compound & symmetry & theory & result \\
\hline
Th2NbB6C3 & P6/mmm & r2SCAN & Im ε$_{inter}$ at ħω = 3 eV 10; Im ε$_{inter}$ at ħω = 5 eV 8.5 \\
Ba2Pt6SnGe & C2/m & r2SCAN & Im ε$_{inter}$ at ħω = 3 eV 11; Im ε$_{inter}$ at ħω = 5 eV 5.4 \\
B$_{4}$Mn$_{2}$Sc & Immm & r2SCAN & Im ε$_{inter}$ at ħω = 3 eV 13; Im ε$_{inter}$ at ħω = 5 eV 8.5 \\
Mg$_{2}$RhSrZn & P4/mmm & r2SCAN & Im ε$_{inter}$ at ħω = 0.5 eV 7.9; Im ε$_{inter}$ at ħω = 0.75 eV 12; Im ε$_{inter}$ at ħω = 1 eV 6.2; Im ε$_{inter}$ at ħω = 1.25 eV 4.4; Im ε$_{inter}$ at ħω = 1.5 eV 7.0; Im ε$_{inter}$ at ħω = 2 eV 11 \\
AuNb$_{6}$Pd & Pm-3 & r2SCAN & Im ε$_{inter}$ at ħω = 3 eV 15; Im ε$_{inter}$ at ħω = 5 eV 10 \\
Ga$_{9}$Mg$_{3}$Rh$_{2}$ & Immm & r2SCAN & Im ε$_{inter}$ at ħω = 3 eV 20; Im ε$_{inter}$ at ħω = 5 eV 8.1 \\
N$_{4}$Ti$_{3}$W & Pm-3m & r2SCAN & Im ε$_{inter}$ at ħω = 3 eV 2.4; Im ε$_{inter}$ at ħω = 5 eV 5.6 \\
NbSn$_{2}$ & P6$_{2}$22 & r2SCAN & Im ε$_{inter}$ at ħω = 0.5 eV 24; Im ε$_{inter}$ at ħω = 0.75 eV 20; Im ε$_{inter}$ at ħω = 1 eV 21; Im ε$_{inter}$ at ħω = 1.25 eV 20; Im ε$_{inter}$ at ħω = 1.5 eV 30; Im ε$_{inter}$ at ħω = 2 eV 28 \\